Compound	Case	Theory	Remark	QCC C_Q for In-115 [MHz]
amorphous InGaZnO4 of low density (4.75 g/cm³)	In atom (bonded to 5 O; 3.90 Å from the defect) at an O vacancy (charge +2; the missing O was bonded to 1 In and 2 Ga; nearest metals Ga at 1.9 Å, Ga at 2.0 Å, In at 2.4 Å, Ga at 3.3 Å and Ga at 3.5 Å)	HSE06 on r2SCAN geometries	such values missed their lab check, which had only other elements; a learned potential made the glass	-194